First-principles data

PET-OMat-S (machine-learned potential) predicts that a neutral In-on-Ni antisite (next to 8 In and 3 Ni) in Ni5AgIn9 (space group P31m) (30-atom cell, from the pure elements) has a formation enthalpy of 1.61 eV.